Computed values

Within HSE06, CdZn5S4Se2 (space group #156) (+6.75% shear strain between [0001] and [11-20]) is found to have a theoretical E_g of 2.4 eV.

PtIn2 (space group Fm-3m) (+1.5% shear strain between [110] and [001]) was studied in LDA, where its theoretical E_g equals 0.0 eV.

CdSiAsN (space group #24) was studied in HISS, where its theoretical E_g equals 0.0 eV.

ScInSb2S6 (space group R3m) was studied in PBE0, where its theoretical E_g equals 1.7 eV.

ordered In0.5Ga0.5Se (space group #156) (at 0.5 GPa) was studied in r2SCAN+D4, where its theoretical E_g equals 0.9 eV.

Within PBEsol, Pd5ZnP (space group #123) is found to have a theoretical E_g of 0.0 eV.

BeHg3TeS3 (space group #160) was studied in DD-r2SCANH, where its theoretical E_g equals 1.3 eV.

CaGa2Te4 (space group #66) was studied in DSH, where its theoretical E_g equals 1.3 eV.

ZrCu2Sn2 (space group #139) was studied in HSE06, where its theoretical E_g equals 0.0 eV.

beta-W (-0.75% biaxial strain in the (001) plane) was studied in HSE06, where its theoretical E_g equals 0.0 eV. Experimentally, unstrained W (β, Pm-3n) has a band gap of 0 eV (a metal, no gap).

Within LDA, PtS2 (space group #166) (-1.2% biaxial strain in the (0001) plane) is found to have a theoretical E_g of 0.6 eV. When unstrained PtS2 (P-3m1) is measured, the band gap is 0.95 eV (layer-type structure).

ScAlWO6 (space group #163) was studied in vdW-DF3-opt1, where its theoretical E_g equals 2.3 eV.

Within DD-RSH-CAM, ordered ZnGe0.5Si0.5N2 (space group #82) (-1% biaxial strain in the (001) plane) is found to have a theoretical E_g of 4.7 eV.

Within HISS, LaZnSi (space group P4/nmm) is found to have a theoretical E_g of 0.0 eV.

Within r2SCAN+SOC, HfTiGa2Sb2 (space group Imma) is found to have a theoretical E_g of 0.0 eV.

Within HISS+SOC, SnBi4Se7 (space group #164) (on the lattice of SnBi4S7) is found to have a theoretical E_g of 0.4 eV.

Within rev-vdW-DF2, Ag2MgHgF6 (space group R-3) is found to have a theoretical E_g of 0.8 eV.

LiTaSe2 (space group P-6m2) was studied in SCAN, where its theoretical E_g equals 0.7 eV.

Within HSE06+D3(BJ), Mo3SnS7Te (space group #156) (+1% uniaxial strain along [1-100]) is found to have a theoretical E_g of 0.0 eV.

Within B1WC, ruarsite (RuAsS) (space group #14) is found to have a theoretical E_g of 1.7 eV. In experiments on RuAsS (P21/c), the optical gap is 1.2 eV (arsenopyrite type, 298 K, approximate, diffuse reflectance).

Within evGW0@r2SCAN, CGe2Si5 (space group #121) is found to have a theoretical E_g of 0.8 eV.

Within PBEsol0, Na2TlNbO4 (space group #121) (-2% biaxial strain in the (001) plane) is found to have a theoretical E_g of 5.1 eV.

Within DD-r2SCANH, 10H-SiC (space group P3m1) (+1% biaxial strain in the (10-10) plane) is found to have a theoretical E_g of 3.1 eV. Experimentally, unstrained SiC (6H, P63mc) has a band gap of 3.03 eV (300 K).

Within LDA, ordered TiPdGe0.5Si0.5 (space group #160) is found to have a theoretical E_g of 0.7 eV.

Within HSE06, CsKAu2F8 (space group Imm2) (on the lattice of CsRbAu2F8) is found to have a theoretical E_g of 4.9 eV.

Within HSE06, VW2N3 (space group #8) (on the lattice of TaW2N3) is found to have a theoretical E_g of 0.0 eV.

Within optB86b-vdW, SrPdAg4 (space group #187) is found to have a theoretical E_g of 0.0 eV.

LaCu2GeSi (space group #107) was studied in HISS, where its theoretical E_g equals 0.0 eV.

Within AM05, rhombohedral GeTe (+3.6% shear strain between [11-20] and [1-100]) (remark: doubtful: the gap is so narrow that the bands may be crossed or inverted) is found to have a theoretical E_g of 0.1 eV. Experimentally, unstrained GeTe (R3m) has an optical gap of 0.5 eV.

FePd3Al4 (space group P4/mmm) was studied in HSE06, where its theoretical E_g equals 0.0 eV.

B4N2PAs (space group P3m1) was studied in GFN1-xTB (tight binding), where its theoretical E_g equals 0.3 eV.

Mg2ZnO3 (space group #164) was studied in PBEsol, where its theoretical E_g equals 3.0 eV.